Calculated properties

1. AuPdZr4 [I422, tetragonal]: RPA@r2SCAN energy of formation -0.42 eV/atom
2. CrSe8V3 [P-3m1, trigonal]: hybrid DFT (HSE06) (remark: doubtful: it includes the strain energy of another functional's geometry) energy of mixing from VSe2 and CrSe2 in the P-3m1 structure -6.017 meV/atom